First-principles data

Formula & Space group & System & Theory & Remark & Result & experimental value \\
\hline
MgZnGa$_2$Al$_2$O$_8$ & Imm2 & under biaxial strain of -1% in the (001) plane & PBEsol & - & average volume per atom 9.9 Å³/atom & - \\
Ca$_4$MgCdP$_2$As$_2$ & Cm & - & HSE06 & - & a-axis lattice constant 16.04 Å; cell parameter along the b axis 4.232 Å; length of lattice vector c 7.285 Å; crystallographic density D$_x$ 3.418 g/cm^3; average nearest-neighbor distance ⟨d$_{NN}$⟩ 2.727 Å; interaxial angle β in the conventional cell 90.22 ° & - \\
V$_2$RhPt & Cmmm & - & PBEsol+DMFT & - & largest persistent d-electron local moment in the paramagnet 0.349 Bohr magnetons; maximum equal-time d-shell moment 1.930 Bohr magnetons; effective mass enhancement 1.355 & - \\
CrAl2 & P6/mmm & - & r2SCAN & doubtful & Fermi-surface average of v$_F$ 2.463 10⁵ m/s & - \\
Hg$_2$Zn$_5$S$_7$ & I$\bar{4}$m2 & - & HSE06 & - & a-axis lattice constant 3.916 Å; length of lattice vector c 39.34 Å; crystallographic density D$_x$ 5.244 g/cm^3; average nearest-neighbor distance ⟨d$_{NN}$⟩ 2.398 Å; minimum first-shell distance around S 2.356 Å; longest S–X distance (X = first-shell neighbor) 2.541 Å & - \\
cadmium tin phosphide (CdSnP$_2$) & P$\bar{4}$m2 & - & r2SCAN & - & hole effective mass (harmonic mean over directions) 0.106 m₀; optical transition energy (median) 3.924 eV & - \\
Na$_4$Co$_3$IrTe$_8$ & R$\bar{3}$m & - & r²SCAN+rVV10 & - & DOS within ~0.4 eV of E$_F$ 0.286 states/eV per atom & - \\
NiAu2 & Cmmm & - & SCAN & - & theoretical bandgap 0.00 eV & - \\
Ti$_6$CrCo$_5$ & Cmmm & - & MS1 & - & magnetic moment 0.27 μB/atom & - \\
MoTlF$_6$ & R$\bar{3}$ & - & r2SCAN & doubtful: it relaxed to a cell whose proportions differ from the given one's by over 8% & magnetic moment 0.12 μB/atom & - \\
In$_2$PAs & R$\bar{3}$m & - & PBEsol & - & incompressibility 55 GPa & - \\
Y$_6$ScGaN$_8$ & P2/m & - & revTPSS & - & average volume per atom 13.7 Å³/atom & - \\
C$_5$H$_5$F$_3$GaN & P2$_1$/c & - & rVV10 & - & Voigt–Reuss–Hill shear modulus 4.12 GPa; VRH Young's modulus 11.31 GPa; Poisson's ratio from the Hill-averaged bulk and shear moduli 0.371 & - \\
CAsF5N2OTe2 & P2_1/c & - & HSE06+D3 & doubtful & hole effective mass (harmonic mean over directions) 3.779 m₀ & - \\
Zr3Mo13 & Amm2 & on the lattice of V3Mo13 & PBEsol & - & DOS within ~0.4 eV of E$_F$ 0.607 states/eV per atom & - \\
Sr$_4$CaZn & P4/mmm & under biaxial strain of -2.4% in the (001) plane & r2SCAN & - & relative change in the (001) interplanar spacing 1.864 % & - \\
CrTe2 & Pnnm & - & HSE06 & not the ground state & maximum spin magnetic moment on a single atom 3.054 Bohr magnetons & - \\
Fe$_5$Si & P4/mmm & - & MS1 & - & DOS within ~0.2 eV of E$_F$ 0.553 states/eV per atom; electron spin polarization in an energy window around E$_F$ -32.82 %; maximum spin magnetic moment on a single atom 2.599 Bohr magnetons & - \\
MgCdZn$_2$S$_4$ & R3m & - & TASK & - & hole effective mass (harmonic mean over directions) 0.680 m₀ & - \\
CrFeH & Pmma & +1.5% biaxial strain in the (100) plane & r2SCAN & - & average volume per atom 7.8 Å³/atom & - \\
TaMo7 & P4/mmm & - & r2SCAN & - & average volume per atom 16.0 Å³/atom & - \\
In2SeS & P-6m2 & - & LDA & - & heat of formation -0.54 eV atom⁻¹ & - \\
BaSbSe$_2$F & P2$_1$/c & - & r²SCAN+D3(BJ)-ATM & - & hole effective mass (harmonic mean over directions) 2.187 m₀ & - \\
LuTi$_2$FeN & P4/mmm & under 3 GPa pressure & revTPSS & - & DOS within ~0.2 eV of E$_F$ 0.969 states/eV per atom; electron spin polarization in an energy window around E$_F$ -1.83 %; maximum spin magnetic moment on a single atom 2.305 Bohr magnetons & - \\
VNbO$_4$ & P2$_1$/m & +6.75% shear, axes [001] and [100] & AM05 & - & DOS within ~0.4 eV of E$_F$ 0.354 states/eV per atom; electron spin polarization in an energy window around E$_F$ 66.82 %; maximum spin magnetic moment on a single atom 1.516 Bohr magnetons & - \\
Ti$_5$MoCo$_4$ & P4/mmm & under biaxial strain of +1.5% in the (001) plane & EAM (force field) & - & total energy per atom referenced to zero strain 1.895 meV per atom; average of the two in-plane principal stresses (tension taken as positive) 1.447 GPa & - \\
LiTaOsSn & F-43m & - & MS0 & - & average volume per atom 15.4 Å³/atom & - \\
nitrogen (N) & Immm & under 4.5 GPa pressure & HSE06+D3 & - & a-axis lattice constant 3.229 Å; cell parameter along the b axis 4.214 Å; length of lattice vector c 4.295 Å; crystallographic density D$_x$ 1.592 g/cm^3; average nearest-neighbor distance ⟨d$_{NN}$⟩ 1.101 Å; minimum first-shell distance around N 1.101 Å & N2 (solid) at ambient pressure: density 1.026 g/cm³ (solid) \\
LiSc$_2$BiO$_6$ & R3 & - & r2SCAN & - & average volume per atom 12.0 Å³/atom & - \\
magnesium orthogermanate (Mg$_2$GeO$_4$) & C2/m & - & PBEsol & - & heat of formation -2.31 eV atom⁻¹ & - \\
Ba2HfS4 & Pbam & - & PBEsol & - & theoretical bandgap 1.29 eV & - \\
La$_2$BiAsO$_4$Te$_2$ & Amm2 & - & r2SCAN & - & effective mass of electrons 0.18 m₀ & - \\